Simulation summary

r²SCAN+rVV10 run on (101) surface of α-cristobalite SiO₂ with 4.9 Q³ silanols per nm², reaction Sn-O-H* + InMe3 → Sn-O-InMe2* + CH4 (next cycle's ligand exchange; following O-H* + SnCl4 → O-SnCl3* + HCl and then O-SnCl3* + H2O → O-SnCl2(OH)* + HCl and then O-SnCl2(OH)* + H2O → O-SnCl(OH)2* + HCl and then O-SnCl(OH)2* + H2O → O-Sn(OH)3* + HCl; the grafted Sn is bonded to one O and one OH of the surface), cell area 1.63 nm² (remark: other bonds change too; the starting surface has a lower form; charges from the smooth valence density) finished: Bader charge of the reacting O atom at the transition state = -1.23 e, Bader charge of the reacting H atom at the transition state = 0.47 e, Bader charge of the reacting In atom at the transition state = 1.32 e, Bader charge of the reacting C atom at the transition state = -0.46 e
DD-r²SCAN run on GaAs, interstitial iron, overall spin moment 4 μB when the defect charge is +2, 3 μB when it is +1, metastable arrangement when it is +2 (remark: one charge would lose its carrier to a band; such values missed their lab check) finished: vertical emission energy if radiative (electron capture at charge +2) = 1.27 eV, vertical photoionization energy (hole release from charge +2) = 0.08 eV
r²SCAN molecular dynamics run on BN, recoiling N atom, hexagonal BN structure, bonded to 3 B, 192-atom cell at 0 K, at r2SCAN+rVV10's lattice, kicked along [1 -0.27 -0.73 -0.74], 64° from pointing at a bonded neighbour, on a line that passes 0.7 Å from the B atom 4.0 Å ahead, one trajectory after a recoil of 29.7 eV finished: distance of the struck atom from its site (at 26.34 fs) = 3.14 Å, distance of the struck atom from its site (at 40.08 fs) = 2.75 Å, distance of the struck atom from its site (at 58.44 fs) = 2.75 Å, distance of the struck atom from its site (at 87.14 fs) = 2.78 Å, distance of the struck atom from its site (at 130.48 fs) = 2.70 Å, distance of the struck atom from its site (at 195.22 fs) = 2.44 Å
r²SCAN + harmonic transition-state theory run on hexagonal TaN (P6̄2m, hexagonal), Brᵢ diffusion, Br on the N site with that atom kicked out in the ground state, along the fastest diffusion direction, [001] (remark: not checked against measurements; the small cell strains the interstitial, raising its energy; the small cell strains the saddle, raising its energy; one saddle of the network is mostly a move of host atoms, with an assumed prefactor; a lower path may have been missed; most of the impurity would be trapped at vacancies, so a measured diffusivity would be lower) finished: log10 of the diffusivity in m²/s (100 °C) = -56.2, log10 of the diffusivity in m²/s (400 °C) = -33.9, log10 of the diffusivity in m²/s (800 °C) = -23.6, activation energy of diffusion (Arrhenius slope at 400 °C) = 3.69 eV, log10 of the diffusion prefactor D0 in m²/s (400 °C) = -6.2
harmonic transition-state theory on RPBE//rev-vdW-DF2 run on the reaction Co(CO)4* → Co(CO)3* + CO* on Co/Si-terminated CoSi(100) precovered with 13.7 Si per nm², 1.17 nm² cell (remark: the saddle has no imaginary mode on a rigid slab; the surface itself rearranges; may be too fast, as any rise to the separated fragments isn't counted) finished: log10 of the reaction probability per collision from the gas (300 °C) = -2.5
DFT (r2SCAN) run on cubic Cu (Fm3̄m, cubic), substitutional-interstitial V-N pair (V on the Cu site), separated by 4.08 Å, 1 host atom adjacent to both, 6 Cu around N, 108-site supercell (remark: not checked against measurements; may not be converged with the k-mesh) finished: binding energy (positive if they attract) = 0.020 eV
DFT (r2SCAN) run on heavily doped GaP (F-43m) with 1.56% substitution of P by Si ([Si] = 3.9×10²⁰ cm⁻³), non-SOC calculation, ordered array of neutral impurities, host at its undoped r2SCAN lattice constants (remark: not checked against measurements) finished: energy of the conduction valley at L relative to the band edge (undoped host) = 0.184 eV, change on doping in the energy of the conduction valley at L relative to the band edge = 0.003 eV, energy of the conduction valley at Γ relative to the band edge (undoped host) = 0.486 eV, change on doping in the energy of the conduction valley at Γ relative to the band edge = 0.014 eV
DFT (r2SCAN) run on V_Si near the interface of SiO₂ on a strain-relaxed Si₀.₇₅Ge₀.₂₅(001) substrate, 1.2 Å into the Si0.75Ge0.25 from interface 1, at a site bonded to 1 Ge + 1 O + 2 Si, Fermi level at the VBM of Si0.75Ge0.25, against Si (remark: one site in one model; includes a wider rearrangement of the stack; the carrier is trapped on other atoms nearby; its rebonding leaves an atom further out short of a bond; not checked against measurements) finished: formation energy (charge +1) = 2.84 eV
harmonic transition-state theory on optB88-vdW//rev-vdW-DF2 run on the reaction NiCp(NO)* → Ni(Cp)* + NO* on Ni-terminated δ-Ni2Si(100) (axes b < a < c) precovered with 13.4 Si per nm², 1.05 nm² cell (remark: the same calculation in rev-vdW-DF2 missed its lab check on clean surfaces' barriers; an adsorbed state may be short-lived; may be too fast, as any rise to the separated fragments isn't counted) finished: log10 of the forward rate constant in s⁻¹ (200 °C) = 6.1, log10 of the forward rate constant in s⁻¹ (300 °C) = 7.3, log10 of the forward rate constant in s⁻¹ (400 °C) = 8.2
DFT (r2SCAN) run on amorphous In-Ga-Zn oxide (In:Ga:Zn = 3:1:1), In atom (bonded to 5 O; 3.71 Å from the defect) at an O vacancy with one H 2.9 Å away (charge -1; as H on metal; the missing O was bonded to 2 In, 1 Ga and 1 Zn; the metals nearest to the vacant site are In at 1.4 Å, Ga at 1.7 Å, In at 2.5 Å, Zn at 2.5 Å and In at 3.6 Å) (remark: such values missed their lab check, which had only other elements; a learned potential made the glass; metals trap two of the electrons, and in HSE06 such forms are almost never as stable as charge +1) finished: quadrupole coupling C_Q of ¹¹⁵In = 178 MHz, field-gradient asymmetry η = 0.44
PBEsol on r²SCAN+rVV10 geometries run on wurtzite-phase Al₀.₆₇Sc₀.₃₃N (0001) layer between two grounded Ti-terminated TiN (111) contacts, 8 cation planes thick, ordered alloy with zigzag chains of the rarer cation, rock-salt TiN strained to fit the film, single domain, with Y in place of all the outermost cations at its top interface (remark: not checked against measurements; the electrode is strained by up to 5.6%; an interface reacted; carriers spilled into the film in r2SCAN+rVV10, so barriers and fields reflect a pinned band edge, not the interface) finished: difference between the polarities in the two interfaces' mean electron barrier (polarized up minus down) = 0.24 eV
r²SCAN+rVV10//rev-vdW-DF2 run on reaction HfH(cyclo[CCHCHCHCH])(NH)* → HfH(cyclo[CCHCHCHCH])* + NH* on Hf/N-terminated HfN(100) (remark: the same calculation in rev-vdW-DF2 missed its lab check) finished: activation barrier from the adsorbed reactant = 2.20 eV
DD-r²SCAN run on 3C-SiC (F-43m), Te migration by the vacancy mechanism, path: the lowest for long-range travel, on Si's site, paired with a vacancy of Si, charge +1 (remark: a rival form or path lies close; not checked against measurements) finished: lowest principal value of the saddle's elastic dipole less the ground state's orientation average (positive if it expands the crystal) = 7.7 eV, middle principal value of the saddle's elastic dipole less the ground state's orientation average (positive if it expands the crystal) = 22.5 eV, highest principal value of the saddle's elastic dipole less the ground state's orientation average (positive if it expands the crystal) = 27.7 eV
DFT (LDA) run on vacancy-compensated Be-doped ZrO₂ in the antipolar Pbca structure, 3.12% Be on cation sites, 1.56% V_O on O sites, in-plane lattice fixed to the polar phase's (111) plane at 0% biaxial strain, most stable orientation of this phase, one Zr₃₁BeO₆₃ special quasirandom structure (remark: not checked against measurements) finished: energy relative to the polar Pca21 film = -10.7 meV per formula unit
r²SCAN+rVV10//rev-vdW-DF2 run on the reaction Ru(acac)3* → Ru(acac)2* + acac* on Ru(10-15) precovered with 5.9 CO per nm², 1.69 nm² cell, acac: acetylacetonate (remark: the same calculation in rev-vdW-DF2 missed its lab check on clean surfaces' barriers; any barrier to entering the layer is left out) finished: energy of the transition state relative to the gas-phase reactant = -4.77 eV
HISS run on an O vacancy near the interface of SiO2 on the polar faces of GaN, 1.1 Å into the amorphous SiO2 from interface 2, the N face, (000-1), of GaN against SiO2, total charge 0, reaction: Si-Si + HF → Si-F + H-Si (remark: one path at one site in one model; not checked against measurements) finished: reaction energy (final less initial state) = 0.01 eV
ωB97M-V//r²SCAN+rVV10 run on fluorinated monoclinic ZrO2(-111), with 18.0 F per nm², ligand transfer F* + AlCl(CH3)2 → Cl* + AlF(CH3)2, which hands Cl to a top Zr atom (originally bonded to 5 F and 3 O; already with 1 Cl in place of as many F), 1.33 nm² cell (remark: not checked against measurements; the starting surface has a lower form; the surface is metastable, as it has a lower form) finished: adsorption energy before reaction (negative if bound) = -1.50 eV, reaction energy (from the separated reactants to the adsorbed products, before desorption) = -0.96 eV
r²SCAN+rVV10 run on clean α-Al₂O₃(0001) surface, ligand transfer O* + COCl2 → O-COCl* + Cl*, which hands Cl to a top Al atom (originally bonded to 3 O), 1.37 nm² supercell (remark: includes a rearrangement of the surface) finished: zero-point correction to the reaction energy (from the separated reactants to the product) = 0.04 eV
PW6B95-D3(BJ)//ωB97X-D3(BJ) run on gas-phase ligand exchange Al(CH3)2Cl + Si(CH3)3(N(CH3)2) → Al(N(CH3)2)(CH3)Cl + Si(CH3)4 (remark: not checked against measurements) finished: reaction enthalpy at 298 K = -37.3 kJ/mol
r²SCAN with semicore states run on amorphous indium gallium oxide with an atomic In:Ga ratio of 1:5, O atom (bonded to 4 Ga at 1.90 to 2.13 Å), defect-free quenched configuration #5 (remark: such values missed their lab check; a learned potential made the glass) finished: quadrupole coupling C_Q of ¹⁷O = -2.81 MHz
ωB97M-V//r²SCAN+rVV10 run on bare MgO(100) surface, reaction MgCl2* + en(g) → MgCl2(en)* (en = ethylenediamine) at a top Mg atom (originally bonded to 5 O), 1.41 nm² supercell (remark: not checked against measurements; a state may be metastable) finished: reaction energy of the ligand's uptake = -1.62 eV
r²SCAN+rVV10 run on perovskite BaTiO3 with 2 Ca for Ba and 2 Hf for Ti in 8 formula units, one quasi-random cell, stress-free, space group Cm, pseudocubic axes a ≤ b ≤ c (remark: not checked against measurements; includes local shifts around the defects) finished: mean polar displacement of Ti along a = 0.052 Å, mean polar displacement of Ti along b = 0.052 Å, mean polar displacement of Ti along c = 0.208 Å
DFT-PBEsol run on cubic AlAs (F4̄3m, cubic), fully relaxed (110)[11̄0] shear deformation finished: true shear stress (at 1.4% shear strain) = 0.38 GPa, true shear stress (at 3.5% shear strain) = 0.93 GPa, true shear stress (at 7% shear strain) = 1.82 GPa, true shear stress (at 10.5% shear strain) = 2.64 GPa, true shear stress (at 14% shear strain) = 3.37 GPa, true shear stress (at 17.5% shear strain) = 3.99 GPa
rev-vdW-DF2 run on parallel bilayer of GaSe-type AlSe on GaSe in AbbA BccB stacking, stacking listed bottom to top, anions in uppercase, layers strained to a common in-plane lattice constant (remark: not checked against measurements) finished: valence band maximum relative to the vacuum above = -5.712 eV, conduction band minimum relative to the vacuum above = -4.104 eV